1. LiInRh4O8 (space group F-43m): r2SCAN average voltage for full Li extraction 3.86 V
2. LiMn(CO3)2 (space group P-1): r2SCAN+U average voltage for full Li extraction 4.52 V
3. lithium cobalt phosphate (LiCoPO4) (space group Cc): r2SCAN+U average voltage for full Li extraction 4.60 V
4. orthorhombic lithium manganese(III) oxide: r2SCAN+U average voltage for full Li extraction 3.74 V
5. Li2ZnMnF6 (space group R-3): r2SCAN+U average voltage for full Li extraction 4.27 V
6. Li3Mn4O8 (space group C2/m): r2SCAN+U average voltage for full Li extraction 3.37 V